Simulation summary

amorphous phase of InGaZnO<sub>4</sub> (3 K/ps quench), Ga atom (bonded to 4 O at 1.81 to 1.92 Å) (the higher in coupling of 2 such), quenched structure 2, no defects | r2SCAN with semicore states (remark: such values missed their lab check; a learned potential made the glass) | quadrupole coupling C_Q of ⁷¹Ga: 29.9 MHz